{"compound": "SnHfZn₂O₆", "space_group": "No. 146", "method": "SevenNet-0 (machine-learned potential)", "average volume per atom [A^3/atom]": 12}
{"compound": "Nb₄AsP₃", "space_group": "No. 25", "system": "zirconium-for-niobium substitution (site 3 of 4), under -2% of biaxial strain in the (001) plane ({001} on the underlying tetragonal axes), 6.25% Zr", "method": "PBEsol", "DOS within ~0.4 eV of EF [states/eV per atom]": 0.369}
{"compound": "TiZrSe₄", "space_group": "No. 10", "system": "lanthanum-for-zirconium substitution, under +2.4% of biaxial strain in the (100) plane, 1 in 4", "method": "optB88-vdW", "DOS within ~0.4 eV of EF [states/eV per atom]": 0.229}
{"compound": "hcp Cu", "space_group": "No. 194", "system": "(0001) surface, 12.5 Å film", "method": "EAM (force field)", "surface energy γ [J m-2]": 1.2, "lab value": "Cu (Fm-3m): mean surface energy = 1.65 J/m² (solid-vapor)"}
{"compound": "GdNaO₂", "space_group": "No. 141", "system": "(001) surface, 5.3 Å film", "method": "PBE", "maximum site-projected spin moment [μB]": 6.765}
{"compound": "Cu₄Pt", "system": "film, in (001) orientation,, about 13 Å thick ({110} on the underlying cubic axes), with Au for the outermost Cu", "method": "PBE", "mean nearest-neighbour distance [Å]": 2.619, "thickness t measured between outermost atomic centres [Å]": 12.41, "dNN between a substituted site and the rest of the film [Å]": 2.698}
{"compound": "Pd₄SiGe₃", "space_group": "No. 107", "method": "r2SCAN", "DOS within ~0.4 eV of EF [states/eV per atom]": 0.245}
{"compound": "In2AlGaO6", "space_group": "R3", "method": "LDA", "electron effective mass [m₀]": 0.23}
{"compound": "Ag₇Li", "space_group": "No. 225", "system": "gold-for-silver substitution (next to 12 Ag), 1 in 28", "method": "r2SCAN", "substitutional energy [eV]": -0.2}
{"compound": "Mo₄Ti₃ZrSi₈", "space_group": "No. 5", "system": "neutral zirconium-on-titanium antisite defect (site 1 of 2), 32-atom cell", "method": "PBEsol", "DOS within ~0.4 eV of EF [states/eV per atom]": 0.602}
{"compound": "HfNi", "system": "(001) film, about 10 Å thick", "method": "PBE+SOC", "vacuum work function [eV]": 3.6}
{"compound": "Al₁₂P₉Sb₂As", "space_group": "No. 8", "system": "neutral phosphorus vacancy (site 4 of 6), 24-atom cell, from the pure elements", "method": "r2SCAN", "defect formation enthalpy ΔHf [eV]": 4.6}